At the PBEsol level, ordered Sc$_{0.75}$In$_{0.25}$N (R$\bar{3}$m) (biaxially strained by -1% in the (0001) plane) shows a hole mass (harmonic mean over directions) of 0.387 m_e, an energy relative to the unstrained cell of 3.624 meV/atom and a mean in-plane stress, positive in tension of -4.863 GPa.
At the PBEsol level, LaCuSTe (P2$_1$/c) (biaxially strained by +1.5% in the (010) plane) shows a hole mass (harmonic mean over directions) of 0.307 m_e, an energy relative to the unstrained cell of 3.530 meV/atom and a mean in-plane stress, positive in tension of 1.708 GPa.
According to PBE+D3(BJ), GaCdInO$_4$ (R3m) (at 7.5 GPa) (remark: doubtful) has a hole mass (harmonic mean over directions) of 1.159 m_e.
According to PBEsol, ordered Si$_{0.5}$Ge$_{2.5}$N$_4$ (Pm) (biaxially strained by -1.5% in the (001) plane) (remark: doubtful) has a hole mass (harmonic mean over directions) of 3.436 m_e.
At the r²SCAN level, AlBNP (P3m1) (-3% biaxial strain in the (0001) plane, other dimensions held) shows a hole mass (harmonic mean over directions) of 0.372 m_e, an energy relative to the unstrained cell of 33.34 meV/atom and a mean in-plane stress, positive in tension of -16.40 GPa.
According to PBE, Ca4Se3Te (Cm) (remark: doubtful) has a hole mass (harmonic mean over directions) of 2.025 m_e.
At the PBE level, Rb$_2$TaNbO$_6$ (Pmm2) (remark: doubtful) shows a hole mass (harmonic mean over directions) of 1.642 m_e.
At the PBE level, BaSr2Hf3O9 (P-3m1) shows a hole mass (harmonic mean over directions) of 1.195 m_e.
According to r2SCAN+D4, RbKCa$_2$F$_6$ (Fm$\bar{3}$m) (+2% [001] uniaxial strain) (remark: doubtful) has a hole mass (harmonic mean over directions) of 3.757 m_e.
At the PBEsol level, Sc$_2$Al$_3$BN$_6$ (Cm) shows a hole mass (harmonic mean over directions) of 3.997 m_e.
According to PBEsol, SrHF (F-43m) has a hole mass (harmonic mean over directions) of 5.491 m_e.
At the PBE level, CsAu$_2$Cl$_3$ (Cmcm) (remark: doubtful) shows a hole mass (harmonic mean over directions) of 1.547 m_e.
At the PBEsol level, rutile (TiO$_2$) (+3% (001) biaxial strain, out-of-plane dimension fixed) shows a hole mass (harmonic mean over directions) of 7.779 m_e. Experimentally, unstrained TiO2 (anatase, I41/amd) has a hole mass of 0.8 m_e (298 K).
According to LDA, Ga$_2$Al$_2$P$_3$As (Pm) (biaxially strained by +2.4% in the (100) plane) has a hole mass (harmonic mean over directions) of 0.222 m_e.
At the PBEsol level, K2TaNbO6 (R3m) (remark: doubtful) shows a hole mass (harmonic mean over directions) of 1.458 m_e.
According to PBE, YGa3O6 (R3) (-3% biaxial strain in the (0001) plane, other dimensions held) (remark: doubtful) has a hole mass (harmonic mean over directions) of 3.270 m_e and an energy relative to the unstrained cell of 29.69 meV/atom.